Relaxed structures from a DFT study of a Si vacancy near the interface of HfO2/SiO2 on Si(001)

They can include metastable forms and reference structures, such as a clean host or a free molecule. Learned potentials proposed many of the starting structures, and made any amorphous part.

A periodic cell (H4Hf33O130Si121), relaxed in r2SCAN:
288
Lattice="10.8885 0 0 0 10.8885 0 1.0762 -0.3654 37.9438" pbc="T T T"
O 2.768 2.738 0.143
O 8.228 8.125 0.192
Si 3.96 3.848 0.292
Si 9.389 9.263 0.263
Si 1.511 1.735 0.415
Si 1.923 7.044 0.375
Si 4.006 9.398 0.436
Si 7.122 6.972 0.49
Si 7.431 1.798 0.571
Si 9.087 3.585 0.619
Si 2.727 0.057 1.636
Si 0.151 8.135 1.554
Si 8.396 0.015 1.716
Si 5.582 2.767 1.664
Si 2.943 5.46 1.723
Si 5.54 8.191 1.741
Si 8.205 5.388 1.818
Si 10.898 2.761 1.853
Si 4.164 1.384 3.002
Si 9.68 6.8 3.021
Si 1.422 9.533 3.017
Si 1.46 4.164 3.075
Si 4.241 6.809 3.137
Si 6.933 9.576 3.051
Si 9.68 1.3 3.202
Si 6.813 4.104 3.177
Si 5.522 0.025 4.4
Si 2.81 2.747 4.4
Si 2.805 8.188 4.403
Si 8.29 8.174 4.392
Si 8.239 2.706 4.456
Si 10.997 5.487 4.458
Si 0.138 10.839 4.515
Si 5.522 5.468 4.559
Si 1.471 1.389 5.814
Si 6.865 1.367 5.804
Si 4.113 4.094 5.839
Si 9.613 4.099 5.795
Si 1.453 6.849 5.808
Si 6.938 6.842 5.827
Si 4.171 9.544 5.783
Si 9.612 9.509 5.831
Si 2.825 0.028 7.162
Si 8.23 0.002 7.16
Si 5.519 2.746 7.155
Si 10.953 2.737 7.179
Si 2.758 5.473 7.195
Si 8.273 5.456 7.188
Si 5.538 8.189 7.172
Si 10.967 8.155 7.192
Si 4.183 1.391 8.519
Si 9.547 1.391 8.544
Si 6.874 4.102 8.53
Si 4.175 6.801 8.534
Si 1.439 9.545 8.507
Si 1.374 4.131 8.569
Si 9.614 6.808 8.585
Si 6.901 9.54 8.556
Si 10.909 -0.015 9.844
Si 2.84 2.809 9.834
Si 5.563 0.058 9.877
Si 5.536 5.446 9.919
Si 2.813 8.191 9.859
Si 8.24 8.159 9.944
Si 8.147 2.724 9.951
Si 10.875 5.437 10.02
Si 1.427 1.405 11.037
Si 1.441 6.86 11.241
Si 4.223 9.559 11.173
Si 4.241 4.04 11.299
Si 6.876 6.8 11.33
Si 9.565 9.561 11.312
Si 6.728 1.453 11.383
Si 9.367 4.115 11.405
Si 2.828 0.093 12.359
Si 10.939 2.69 12.396
Si 2.926 5.554 12.516
Si 10.982 8.2 12.647
Si 5.569 8.254 12.632
Si 8.086 -0.003 12.659
Si 5.572 2.893 12.918
Si 7.966 5.459 12.972
Si 1.456 4.123 13.589
Si 1.699 9.544 13.746
Si 9.717 1.202 13.777
Si 4.054 1.291 13.922
Si 4.271 6.843 14.006
Si 9.642 6.818 13.996
Si 6.909 9.528 14.203
Si 2.376 2.565 15
Si 6.171 5.735 14.955
Si 0.482 0.087 15.088
Si 11.041 5.287 15.079
Si 3.307 8.681 15.229
Si 4.977 10.43 15.252
Si 8.25 7.925 15.521
O 0.887 1.751 15.62
Si 10.025 2.45 15.637
O 7.032 6.866 15.789
O 10.222 4.038 15.868
H 1.049 5.961 16.05
O 2.924 3.306 16.319
O 5.562 4.942 16.267
O 11.284 10.278 16.567
H 5.216 -0.014 16.659
O 2.491 8.577 16.686
O 9.13 1.879 16.858
O 8.944 8.113 17.015
Si 1.358 9.377 17.542
O 7.06 3.439 17.559
Si 5.783 4.429 17.788
Si 2.83 3.395 17.921
O 10.244 5.971 18.015
Si 8.368 2.651 18.086
Si 9.867 7.54 18.23
O 4.283 4.019 18.321
O 1.409 4.155 18.257
O 11.263 8.351 18.298
O 2.831 1.917 18.547
O 2.111 10.297 18.637
O 9.588 3.532 18.713
Si 10.81 4.636 18.773
O 6.291 5.365 19.035
O 7.68 1.599 19.08
Si 2.213 0.779 19.5
O 9.078 7.73 19.658
O 0.706 1.293 19.857
O 6.798 10.105 19.97
Si 7.699 0.544 20.293
O 10.959 4.963 20.334
O 9.291 0.223 20.451
Si 6.509 5.167 20.64
O 3.071 0.578 20.845
Si 10.545 1.038 21.036
O 7.934 4.542 21.075
Si 9.27 7.992 21.247
O 5.347 4.207 21.293
O 6.454 6.662 21.308
Hf 6.075 8.807 21.263
O 3.306 5.765 21.617
O 10.404 8.982 21.639
O 7.235 1.181 21.688
Hf 9.821 4.474 21.815
O 4.225 8.231 21.84
O 10.153 2.426 21.861
O 7.904 8.545 22.049
O 2.961 3.135 22.099
Si 3.978 4.376 22.118
O 9.412 6.585 22.095
O 1.624 7.725 22.112
O 11.222 0.305 22.312
Si 3.083 7.192 22.33
O 5.482 10.27 22.558
Hf 3.238 1.05 22.766
Hf 0.785 9.246 23.121
O 11.373 4.814 23.151
Hf 7.629 6.602 23.259
O 2.684 9.962 23.268
Hf 6.662 0.825 23.548
O 4.994 1.951 23.565
O 1.695 1.851 23.723
O 3.926 4.603 23.785
O 6.533 4.989 23.782
Hf 10.532 1.558 23.934
O 8.934 4.837 23.907
O 8.502 1.973 24.008
O 3.405 7.207 24.009
O 5.936 7.586 23.96
Hf 4.51 9.185 24.095
Hf 1.941 3.852 24.169
O 11.516 7.831 24.64
Hf 10.479 6.036 24.706
O 8.746 7.41 24.746
O 10.712 10.621 24.709
O 6.276 10.123 24.892
O 3.78 0.351 25.047
Hf 7.576 3.596 24.987
Hf 5.101 5.915 24.952
O 11.074 3.07 25.246
O 6.654 1.658 25.54
O 1.431 5.486 25.459
Hf 4.607 2.192 25.718
O 2.795 3.029 25.892
O 5.653 4.008 25.894
Hf 2.214 7.317 25.994
O 3.771 8.773 25.998
O 6.731 6.281 26.303
O 3.814 6.016 26.477
O 8.663 9.759 26.491
O 9.833 5.995 26.58
Hf 6.883 -0.251 26.756
O 1.514 0.78 26.832
Hf 8.344 7.574 26.752
O 1.333 9.122 26.848
Hf 10.577 10.428 26.77
O 8.045 3.758 26.886
Hf 3.075 10.471 26.885
O 9.974 1.456 27.026
Hf 0.987 2.716 27.147
O 4.747 0.883 27.345
O 6.547 8.82 27.556
Hf 6.549 4.912 27.861
O 10.021 7.935 27.998
O 2.002 6.909 28.052
O 7.313 1.128 28.19
O 10.433 3.918 28.188
O 2.281 3.787 28.309
Hf 8.92 2.498 28.369
O 4.948 3.661 28.414
Hf 3.423 5.465 28.475
O 8.063 6.171 28.517
Hf 9.993 5.857 28.735
O 5.263 6.386 28.83
O 10.66 10.332 28.849
O 2.816 9.723 28.852
Hf 0.874 8.51 28.963
Hf 5.633 1.877 29.196
O 0.95 1.866 29.331
O 7.329 3.467 29.388
Hf 5.787 8.328 29.377
O 5.443 10.495 29.66
O 3.756 1.517 29.881
O 11.106 6.936 30.097
Hf 2.375 2.971 30.194
O 9.31 1.886 30.263
O 2.938 5.114 30.362
O 7.395 8.192 30.361
Hf 3.636 10.373 30.512
Hf 10.921 0.489 30.57
O 9.552 4.676 30.722
O 4.428 8.479 30.883
O 0.938 9.365 30.871
O 5.862 2.518 31.231
Hf 7.945 3.253 31.383
O 1.959 0.868 31.586
O 1.065 3.702 31.637
Si 10.587 4.516 31.946
Si 7.722 8.397 31.93
O 3.507 3.384 32.061
O 7.077 4.929 32.066
Hf 11.175 7.878 32.134
O 2.403 7.223 32.245
O 9.184 7.832 32.183
O 9.894 0.09 32.261
O 7.479 9.946 32.3
Hf 2.526 5.194 32.446
Si 4.839 2.607 32.506
O 7.822 1.704 32.601
O 11.245 5.825 32.61
O 3.215 9.845 32.688
O 6.511 7.588 32.75
Si 8.421 0.246 32.908
O 4.266 1.121 32.871
O 4.723 5.949 32.924
Si 2.75 0.483 32.981
O 9.758 3.607 33.047
Hf 4.06 7.96 32.954
Si 6.373 5.936 33.081
O 5.424 3.326 33.849
O 11.169 8.727 33.926
O 1.91 0.783 34.292
O 2.435 5.205 34.407
O 8.257 0.075 34.532
O 7.163 5.826 34.501
Si 9.962 3.446 34.714
O 3.408 7.617 34.807
O 11.484 2.887 35.057
O 8.76 2.519 35.23
O 9.228 7.463 35.234
O 3.46 2.529 35.321
O 9.616 4.917 35.272
Si 1.926 1.953 35.43
Si 5.085 2.795 35.373
Si 2.424 6.457 35.431
Si 10.724 8.138 35.356
Si 7.789 1.249 35.542
O 6.174 1.569 35.499
Si 8.457 6.056 35.471
O 11.802 6.985 35.705
O 5.391 3.786 36.633
O 10.757 9.207 36.61
O 1.807 1.263 36.892
O 2.825 5.889 36.902
O 8.117 0.798 37.048
O 7.823 5.984 36.965
H 10.638 3.641 37.227
H 5.728 9.617 37.172
O 3.994 7.906 37.896

A periodic cell (H4Hf33O130Si121), relaxed in r2SCAN:
288
Lattice="10.8885 0 0 0 10.8885 0 1.0762 -0.3654 37.9438" pbc="T T T"
O 2.84 2.696 0.127
O 8.298 8.078 0.183
Si 4.017 3.823 0.276
Si 9.441 9.235 0.252
Si 1.574 1.703 0.396
Si 1.982 7.013 0.359
Si 4.082 9.353 0.406
Si 7.177 6.939 0.476
Si 7.491 1.762 0.55
Si 9.158 3.54 0.59
Si 0.216 8.105 1.526
Si 2.799 0.015 1.595
Si 5.652 2.739 1.637
Si 3 5.424 1.705
Si 5.608 8.154 1.727
Si 8.456 10.868 1.698
Si 0.077 2.722 1.835
Si 8.275 5.343 1.776
Si 4.246 1.339 2.956
Si 9.751 6.748 2.974
Si 1.503 9.488 2.981
Si 7.007 9.53 3.03
Si 1.532 4.115 3.054
Si 6.9 4.059 3.148
Si 4.316 6.761 3.113
Si 9.759 1.25 3.176
Si 8.371 8.114 4.349
Si 5.597 -0.019 4.362
Si 2.898 2.692 4.357
Si 8.32 2.653 4.424
Si 0.172 5.44 4.418
Si 2.88 8.142 4.368
Si 5.61 5.418 4.524
Si 0.225 10.786 4.478
Si 4.251 9.499 5.74
Si 1.582 1.321 5.769
Si 6.951 1.307 5.766
Si 4.212 4.031 5.792
Si 9.697 4.039 5.76
Si 1.524 6.793 5.755
Si 7.023 6.789 5.792
Si 9.703 9.437 5.777
Si 2.916 -0.04 7.147
Si 5.598 2.667 7.119
Si 11.075 2.673 7.107
Si 2.85 5.42 7.115
Si 5.616 8.147 7.117
Si 8.325 10.813 7.095
Si 8.349 5.39 7.151
Si 11.06 8.101 7.151
Si 9.7 1.285 8.432
Si 4.284 1.313 8.514
Si 6.94 4.027 8.48
Si 1.518 4.055 8.488
Si 9.714 6.739 8.522
Si 4.218 6.782 8.454
Si 1.538 9.467 8.494
Si 6.984 9.484 8.499
Si 11.027 -0.088 9.819
Si 8.319 2.619 9.775
Si 2.922 2.716 9.819
Si 5.539 5.406 9.801
Si 5.647 -0.046 9.879
Si 11.059 5.386 9.894
Si 2.902 8.129 9.882
Si 8.327 8.093 9.855
Si 1.555 1.297 11.067
Si 9.621 3.98 11.146
Si 7.013 1.314 11.247
Si 6.898 6.73 11.161
Si 4.319 9.466 11.248
Si 9.669 9.453 11.237
Si 4.241 4.078 11.26
Si 1.548 6.755 11.257
Si 2.974 0.069 12.45
Si 11.034 2.583 12.385
Si 8.062 5.183 12.443
Si 5.826 2.885 12.535
Si 11.008 8.069 12.584
Si 8.299 -0.122 12.651
Si 2.899 5.44 12.693
Si 5.66 8.066 12.659
Si 1.343 3.996 13.767
Si 9.495 6.66 13.834
Si 1.594 9.549 13.756
Si 4.345 1.44 13.916
Si 9.649 1.359 13.863
Si 4.391 6.687 14.132
Si 6.972 9.44 14.138
O 8.531 2.534 14.271
Si 10.496 4.97 15.049
Si 2.584 2.544 15.075
Si 0.49 0.202 15.196
Si 3.291 8.695 15.212
Si 5.064 10.417 15.185
Si 8.322 3.788 15.324
Si 6.251 5.477 15.431
Si 8.22 7.834 15.48
O 1.607 1.332 15.592
O 7.019 6.827 15.946
H 11.177 5.566 16.212
O 2.977 3.386 16.415
H 5.356 -0.111 16.605
O 11.199 10.259 16.604
O 7.978 2.912 16.658
O 2.507 8.658 16.688
O 5.447 4.963 16.756
O 8.998 8.113 16.916
Si 1.311 9.374 17.549
Si 2.575 3.433 17.979
O 9.985 5.943 18.107
O 1.068 4.043 18.158
Si 9.805 7.554 18.221
Si 7.889 2.843 18.258
Si 5.346 4.599 18.314
O 11.266 8.251 18.252
O 2.682 1.939 18.562
O 6.44 3.453 18.666
O 3.791 4.282 18.666
O 2.008 10.284 18.691
O 7.732 1.352 18.826
O 9.305 3.503 18.753
Si 10.549 4.579 18.799
O 5.874 5.749 19.336
Si 2.083 0.791 19.515
O 9.017 7.851 19.641
O 0.568 1.286 19.866
O 6.708 10.087 19.954
Si 7.596 0.545 20.222
O 10.836 4.895 20.341
O 9.16 0.239 20.575
Si 6.399 5.274 20.817
O 2.948 0.634 20.864
Si 10.436 1.067 21.076
O 7.854 4.63 21.077
Si 9.215 8.064 21.245
Hf 6.023 8.842 21.299
O 5.309 4.225 21.446
O 7.053 1.294 21.547
O 6.405 6.73 21.552
O 10.395 9.008 21.624
O 3.273 5.81 21.674
O 10.081 2.47 21.893
Hf 9.727 4.52 21.87
O 4.176 8.281 21.906
O 9.334 6.649 22.093
O 7.874 8.645 22.07
O 2.866 3.197 22.163
Si 3.908 4.416 22.197
O 1.578 7.748 22.165
O 11.143 0.346 22.346
Si 3.04 7.234 22.385
O 5.428 10.326 22.55
Hf 3.152 1.087 22.777
Hf 0.729 9.284 23.142
O 11.311 4.869 23.176
O 2.623 10.006 23.291
Hf 7.606 6.7 23.353
Hf 6.603 0.921 23.467
O 4.915 2 23.555
O 1.623 1.878 23.76
O 6.498 5.06 23.829
O 3.867 4.642 23.857
Hf 10.468 1.594 23.962
O 8.434 2.04 23.963
O 8.886 4.921 23.954
O 3.374 7.25 24.058
O 5.907 7.669 24.072
Hf 4.475 9.251 24.12
Hf 1.872 3.887 24.191
O 10.654 -0.236 24.73
O 11.493 7.877 24.677
Hf 10.457 6.086 24.752
O 8.762 7.506 24.806
O 6.257 10.22 24.852
Hf 7.524 3.652 25.014
Hf 5.064 5.971 24.992
O 3.743 0.386 25.059
O 11.015 3.121 25.268
O 6.606 1.729 25.506
O 1.404 5.529 25.489
Hf 4.564 2.242 25.702
O 2.743 3.059 25.91
O 5.611 4.055 25.935
Hf 2.19 7.367 26.018
O 3.746 8.827 26.028
O 6.724 6.314 26.332
O 3.787 6.068 26.515
O 8.63 9.807 26.519
O 9.805 6.03 26.62
Hf 6.85 -0.198 26.723
O 1.476 0.817 26.843
Hf 8.318 7.628 26.796
Hf 10.548 10.46 26.786
O 8.016 3.795 26.907
O 1.307 9.162 26.873
Hf 3.047 10.522 26.906
O 9.94 1.489 27.026
Hf 0.957 2.754 27.16
O 4.717 0.943 27.342
O 6.507 8.874 27.543
Hf 6.527 4.953 27.895
O 9.992 7.979 28.028
O 1.978 6.951 28.078
O 7.28 1.173 28.167
O 10.403 3.946 28.206
O 2.25 3.833 28.321
Hf 8.892 2.526 28.373
O 4.917 3.716 28.46
Hf 3.402 5.506 28.496
O 8.039 6.205 28.558
Hf 9.969 5.883 28.756
O 5.242 6.433 28.847
O 2.792 9.764 28.869
O 10.638 10.369 28.866
Hf 0.853 8.544 28.978
Hf 5.611 1.913 29.191
O 0.933 1.9 29.34
O 7.309 3.494 29.4
Hf 5.772 8.376 29.374
O 5.426 10.533 29.661
O 3.737 1.545 29.882
O 11.089 6.961 30.112
Hf 2.365 3.002 30.194
O 9.285 1.905 30.268
O 2.92 5.143 30.38
O 7.385 8.233 30.352
Hf 3.625 10.405 30.522
Hf 10.908 0.519 30.578
O 9.541 4.69 30.74
O 4.42 8.51 30.886
O 0.92 9.389 30.884
O 5.857 2.524 31.232
Hf 7.934 3.264 31.39
O 1.951 0.883 31.592
O 1.059 3.715 31.648
Si 7.712 8.423 31.923
Si 10.579 4.527 31.958
O 3.505 3.402 32.064
O 7.069 4.945 32.061
Hf 11.164 7.891 32.133
O 2.395 7.237 32.249
O 9.172 7.86 32.184
O 9.885 0.111 32.266
O 7.463 9.971 32.294
Hf 2.517 5.208 32.45
Si 4.833 2.617 32.503
O 7.811 1.724 32.621
O 11.235 5.838 32.623
O 6.504 7.607 32.742
O 3.204 9.856 32.696
Si 8.41 0.262 32.907
O 4.258 1.131 32.866
O 4.721 5.964 32.928
Si 2.741 0.494 32.983
Hf 4.053 7.974 32.951
O 9.76 3.607 33.057
Si 6.37 5.956 33.075
O 5.434 3.325 33.844
O 11.181 8.732 33.929
O 1.91 0.79 34.297
O 2.437 5.202 34.41
O 8.26 0.069 34.528
O 7.173 5.843 34.491
Si 9.972 3.443 34.719
O 3.411 7.621 34.81
O 11.498 2.892 35.063
O 8.779 2.511 35.247
O 9.243 7.464 35.233
O 3.475 2.535 35.32
O 9.624 4.915 35.276
Si 1.942 1.96 35.431
Si 5.102 2.794 35.366
Si 2.435 6.455 35.429
Si 10.74 8.136 35.353
Si 7.802 1.24 35.542
O 6.188 1.566 35.504
Si 8.468 6.058 35.46
O 11.815 6.982 35.714
O 5.423 3.788 36.621
O 10.784 9.207 36.605
O 1.842 1.256 36.888
O 2.849 5.867 36.89
O 8.14 0.764 37.039
O 7.836 5.979 36.954
H 5.81 9.559 37.139
H 10.719 3.598 37.204
O 4.074 7.855 37.876

A periodic cell (H4Hf33O130Si121, charge +1, net moment 1 μB), relaxed in r2SCAN:
288
Lattice="10.8885 0 0 0 10.8885 0 1.0762 -0.3654 37.9438" pbc="T T T"
O 2.851 2.69 0.173
O 8.316 8.069 0.233
Si 4.031 3.815 0.286
Si 9.458 9.226 0.263
Si 1.581 1.698 0.412
Si 2.002 7.012 0.359
Si 4.102 9.357 0.441
Si 7.193 6.926 0.497
Si 7.505 1.759 0.557
Si 9.174 3.541 0.616
Si 0.237 8.1 1.549
Si 2.811 0.014 1.634
Si 5.668 2.732 1.662
Si 3.017 5.423 1.719
Si 8.471 10.866 1.716
Si 8.291 5.335 1.822
Si 5.625 8.148 1.762
Si 0.089 2.717 1.866
Si 4.264 1.334 2.993
Si 9.778 6.75 3.01
Si 1.518 9.482 3.018
Si 1.551 4.117 3.076
Si 4.325 6.755 3.143
Si 7.027 9.528 3.059
Si 9.766 1.246 3.207
Si 6.91 4.042 3.187
Si 5.618 -0.025 4.407
Si 2.915 2.698 4.392
Si 2.897 8.139 4.418
Si 8.393 8.119 4.389
Si 8.331 2.638 4.48
Si 0.205 5.442 4.462
Si 0.235 10.784 4.516
Si 5.623 5.415 4.559
Si 1.592 1.325 5.799
Si 6.967 1.28 5.838
Si 4.228 4.029 5.836
Si 9.714 4.047 5.791
Si 1.554 6.793 5.825
Si 7.044 6.785 5.824
Si 9.722 9.44 5.83
Si 4.278 9.491 5.792
Si 11.08 2.683 7.148
Si 2.932 -0.03 7.181
Si 5.613 2.672 7.17
Si 2.896 5.424 7.197
Si 8.377 5.4 7.195
Si 5.656 8.133 7.178
Si 11.068 8.104 7.215
Si 8.339 10.78 7.197
Si 9.72 1.3 8.492
Si 6.975 4.035 8.52
Si 1.523 4.053 8.532
Si 4.304 6.766 8.55
Si 1.558 9.483 8.527
Si 4.296 1.316 8.553
Si 9.712 6.747 8.601
Si 7.021 9.403 8.623
Si 11.034 -0.072 9.87
Si 5.68 -0.046 9.905
Si 8.313 2.644 9.868
Si 2.912 2.72 9.866
Si 5.653 5.379 9.938
Si 2.941 8.141 9.896
Si 11.059 5.404 9.968
Si 8.34 7.984 10.085
Si 1.549 1.316 11.118
Si 9.673 3.955 11.213
Si 4.352 9.478 11.243
Si 6.998 1.313 11.303
Si 4.267 4.052 11.274
Si 1.574 6.799 11.262
Si 9.68 9.501 11.314
Si 6.982 6.518 11.542
Si 3.024 0.098 12.483
Si 11.041 2.609 12.517
Si 5.724 2.788 12.634
Si 2.972 5.5 12.63
Si 11.142 8.212 12.606
Si 8.312 -0.044 12.735
Si 5.67 8.123 12.732
Si 7.199 4.471 13.501
Si 1.522 4.043 13.713
Si 1.677 9.645 13.789
Si 9.723 1.339 14.009
Si 4.342 1.378 13.986
Si 9.78 6.942 13.98
Si 4.214 6.907 14.129
Si 6.981 9.495 14.191
Si 10.953 5.246 15.04
Si 2.626 2.545 15.083
Si 8.678 3.185 15.052
Si 0.542 0.215 15.218
Si 5.957 5.759 15.232
Si 3.267 8.797 15.286
Si 5.1 10.433 15.296
Si 8.244 7.909 15.501
O 1.582 1.406 15.62
O 9.843 4.173 15.64
O 7.072 6.809 15.78
H 0.851 5.887 16.12
O 7.834 2.628 16.333
O 3.035 3.395 16.392
O 5.388 5.081 16.589
O 11.187 10.27 16.601
H 5.398 -0.051 16.699
O 2.478 8.672 16.737
O 8.91 8.166 16.977
Si 1.278 9.4 17.588
Si 2.562 3.474 17.942
Si 7.803 2.75 17.97
O 1.028 4.037 18.017
O 10.004 5.964 17.954
Si 5.328 4.631 18.145
Si 9.779 7.548 18.22
O 6.36 3.401 18.302
O 11.222 8.284 18.269
O 9.196 3.498 18.384
O 2.685 2 18.569
O 3.774 4.375 18.568
Si 10.457 4.531 18.603
O 7.663 1.341 18.728
O 1.983 10.34 18.687
O 5.944 5.683 19.217
Si 2.077 0.847 19.518
O 8.993 7.779 19.636
O 0.565 1.344 19.859
O 6.7 10.075 19.906
Si 7.573 0.552 20.149
O 10.679 4.758 20.171
O 9.152 0.266 20.461
Si 6.394 5.255 20.739
O 2.951 0.65 20.848
Si 10.407 1.076 21.041
O 7.835 4.588 21.008
Si 9.198 8.04 21.233
Hf 6.013 8.84 21.266
O 5.281 4.227 21.361
O 7.046 1.279 21.493
O 6.399 6.713 21.467
O 3.25 5.808 21.63
O 10.372 8.999 21.582
Hf 9.705 4.503 21.813
O 10.039 2.461 21.873
O 4.166 8.274 21.856
O 7.858 8.624 22.047
O 2.859 3.195 22.128
O 9.325 6.623 22.066
O 1.564 7.752 22.117
Si 3.897 4.418 22.15
O 11.09 0.334 22.309
Si 3.024 7.234 22.344
O 5.416 10.321 22.514
Hf 3.15 1.088 22.767
O 11.295 4.857 23.11
Hf 0.713 9.281 23.106
Hf 7.579 6.678 23.315
O 2.607 10.003 23.254
Hf 6.593 0.914 23.429
O 4.912 2.001 23.526
O 1.599 1.873 23.712
O 3.855 4.646 23.81
O 6.474 5.045 23.79
Hf 10.448 1.588 23.936
O 8.412 2.022 23.935
O 8.863 4.898 23.916
O 3.355 7.251 24.017
O 5.887 7.655 24.022
Hf 1.858 3.885 24.144
Hf 4.459 9.245 24.087
O 11.469 7.871 24.633
O 10.652 -0.238 24.705
Hf 10.434 6.073 24.704
O 8.736 7.484 24.764
O 6.241 10.213 24.819
O 3.726 0.386 25.024
Hf 7.504 3.641 24.987
Hf 5.044 5.962 24.962
O 11.003 3.121 25.233
O 1.387 5.526 25.433
O 6.589 1.719 25.479
Hf 4.552 2.234 25.684
O 2.728 3.057 25.866
O 5.593 4.051 25.905
Hf 2.167 7.36 25.982
O 3.728 8.82 25.99
O 6.708 6.307 26.301
O 3.764 6.063 26.483
O 8.622 9.798 26.483
O 9.798 6.028 26.582
Hf 6.843 -0.205 26.691
O 1.47 0.816 26.825
Hf 8.308 7.617 26.761
O 1.293 9.157 26.843
Hf 10.537 10.457 26.762
O 7.998 3.786 26.88
Hf 3.035 10.513 26.88
O 9.933 1.488 27
Hf 0.947 2.754 27.128
O 4.701 0.933 27.318
O 6.502 8.871 27.523
Hf 6.515 4.948 27.87
O 1.95 6.937 28.044
O 9.981 7.971 28.001
O 7.267 1.166 28.14
O 10.393 3.943 28.181
O 2.246 3.824 28.294
Hf 8.88 2.521 28.351
O 4.912 3.705 28.438
Hf 3.386 5.506 28.47
O 8.032 6.198 28.528
Hf 9.964 5.884 28.727
O 5.229 6.431 28.819
O 2.786 9.75 28.84
O 10.631 10.364 28.845
Hf 0.842 8.54 28.954
Hf 5.603 1.903 29.176
O 0.927 1.899 29.331
O 7.303 3.49 29.383
Hf 5.77 8.374 29.357
O 5.412 10.525 29.643
O 3.73 1.537 29.872
O 11.074 6.964 30.096
O 9.274 1.893 30.247
Hf 2.362 3.001 30.175
O 7.378 8.23 30.347
O 2.907 5.145 30.358
Hf 3.607 10.394 30.501
Hf 10.902 0.516 30.559
O 9.542 4.675 30.738
O 4.418 8.505 30.874
O 0.928 9.386 30.863
O 5.86 2.513 31.225
Hf 7.932 3.259 31.372
O 1.947 0.88 31.589
O 1.067 3.713 31.641
Si 7.713 8.426 31.916
O 3.517 3.41 32.045
Si 10.585 4.522 31.953
O 7.079 4.936 32.077
Hf 11.166 7.891 32.116
O 2.4 7.237 32.242
O 9.176 7.867 32.179
O 9.89 0.108 32.256
O 7.465 9.973 32.294
Hf 2.523 5.208 32.435
Si 4.836 2.616 32.496
O 7.825 1.73 32.623
O 11.24 5.84 32.608
O 6.513 7.605 32.744
O 3.207 9.857 32.688
Si 8.418 0.263 32.901
O 4.253 1.14 32.876
O 4.729 5.965 32.929
Hf 4.059 7.976 32.937
Si 2.742 0.493 32.977
O 9.784 3.605 33.069
Si 6.379 5.955 33.081
O 5.433 3.321 33.847
O 11.186 8.716 33.93
O 1.92 0.788 34.303
O 2.441 5.203 34.403
O 8.276 0.071 34.528
O 7.177 5.846 34.507
Si 9.988 3.443 34.723
O 3.42 7.625 34.806
O 11.51 2.889 35.093
O 3.487 2.528 35.35
O 8.798 2.511 35.264
O 9.633 4.91 35.293
O 9.251 7.459 35.26
Si 1.953 1.952 35.44
Si 5.113 2.786 35.366
Si 2.448 6.456 35.419
Si 10.752 8.125 35.356
Si 7.819 1.24 35.541
O 6.206 1.565 35.512
Si 8.476 6.052 35.47
O 11.83 6.979 35.733
O 5.434 3.772 36.637
O 10.792 9.193 36.621
O 1.856 1.249 36.907
O 2.874 5.876 36.89
O 8.152 0.768 37.049
O 7.855 5.97 36.979
H 10.744 3.618 37.242
H 5.837 9.575 37.187
O 4.095 7.861 37.907
